Computed values

1. Rb2LiVO4 (Pc): r²SCAN+rVV10 volumetric mass density 3.79 g/cc, cohesive energy E_c 4.89 eV per atom
2. TiPdSi (Pnma): DFT-r2SCAN volumetric mass density 6.87 g/cc, decomposition energy ΔE_d (compound minus competing phases) -92 meV atom⁻¹, cohesive energy E_c 5.35 eV per atom, DOS at E_F 0.13 per eV per atom
3. BaPd2Pb2 (P4/nmm): DFT-PBEsol volumetric mass density 10.00 g/cc, DOS at E_F 0.63 per eV per atom
4. CaAuSb (P63/mmc): DFT-r2SCAN volumetric mass density 7.75 g/cc, cohesive energy E_c 3.60 eV per atom, DOS at E_F 0.04 per eV per atom
5. Zr3NbAsTe3 (P-6m2): DFT-r2SCAN volumetric mass density 7.57 g/cc, decomposition energy ΔE_d (compound minus competing phases) 119 meV atom⁻¹, cohesive energy E_c 5.07 eV per atom, DOS at E_F 0.15 per eV per atom
6. ZrBeB (P63/mmc): DFT-r2SCAN volumetric mass density 5.25 g/cc, decomposition energy ΔE_d (compound minus competing phases) 20 meV atom⁻¹, DOS at E_F 0.37 per eV per atom
7. Ti2AlO (R-3m): DFT-r2SCAN volumetric mass density 4.46 g/cc, decomposition energy ΔE_d (compound minus competing phases) 162 meV atom⁻¹, cohesive energy E_c 5.45 eV per atom, DOS at E_F 0.67 per eV per atom
8. AgZnScS3 (R3m): DFT-r2SCAN volumetric mass density 4.11 g/cc, decomposition energy ΔE_d (compound minus competing phases) 12 meV atom⁻¹, cohesive energy E_c 4.14 eV per atom
9. La2Al2I (P63/mmc): r²SCAN+rVV10 volumetric mass density 5.19 g/cc, decomposition energy ΔE_d (compound minus competing phases) -47 meV atom⁻¹, cohesive energy E_c 4.41 eV per atom, DOS at E_F 0.36 per eV per atom
10. BaHoCo2O5 (P4/mmm): DFT-r2SCAN volumetric mass density 7.46 g/cc, DOS at E_F 0.39 per eV per atom
11. Cs2PbGeI6 (Fm-3m): r²SCAN+rVV10 volumetric mass density 4.85 g/cc, cohesive energy E_c 2.77 eV per atom
12. Ba2CdO3 (Immm): DFT-r2SCAN volumetric mass density 6.39 g/cc, cohesive energy E_c 4.50 eV per atom
13. Y2Ge2O7 (Cmc21), no spin: DFT-r2SCAN volumetric mass density 5.78 g/cc, cohesive energy E_c 5.99 eV per atom
14. ZrCuGa2 (P4/mmm): DFT-PBEsol volumetric mass density 7.79 g/cc, DOS at E_F 0.34 per eV per atom
15. Lu4Ir2Sb3 (P-3m1): DFT-r2SCAN volumetric mass density 10.59 g/cc, decomposition energy ΔE_d (compound minus competing phases) 102 meV atom⁻¹, cohesive energy E_c 5.35 eV per atom, DOS at E_F 0.36 per eV per atom
16. Tl2Ge2Te3 (C2): r²SCAN+rVV10 volumetric mass density 6.92 g/cc, cohesive energy E_c 3.01 eV per atom